First-principles data

Crystal  Case  Method  Remark  Mean bond length of O bound to 2 cations (at the surface) [Å]  Mean Bader charge of O bound to 2 cations (at the surface) [e]  Mean bond length of O bound to 4 cations (at the surface) [Å]  Mean Bader charge of O bound to 4 cations (at the surface) [e]
nonpolar o-phase (Pbcn) ZrO<sub>2</sub> (001) film with 6 layers of metal ions and vacuum on both sides  clean slab, indexed to a 5.0 × 5.6 × 5.2 Å bulk cell  r2SCAN+rVV10  not checked against measurements; the Pbcn crystal isn't quite a minimum; the film left that phase as it relaxed, and what it became depends on the search  1.98  -1.21  2.28  -1.39